First-principles data

compound, system, theory, remark, result
surface-bound H2O on aluminum-terminated θ-CuAl2(001), -, detailed balance with unit sticking on optB88-vdW//rev-vdW-DF2, the same calculation in rev-vdW-DF2 missed its lab check on binding energies, log10 of the desorption rate constant in s⁻¹ (200 °C) 9.8; log10 of the desorption rate constant in s⁻¹ (300 °C) 10.7; log10 of the desorption rate constant in s⁻¹ (400 °C) 11.3
F at the Σ9 (114)[1-10] symmetric tilt grain boundary in bcc W, one solute atom per 0.85 nm², DFT (PBEsol), the same calculation in r2SCAN missed its lab check, segregation energy from a substitutional site in bulk W (negative if bound) (most stable site) -3.27 eV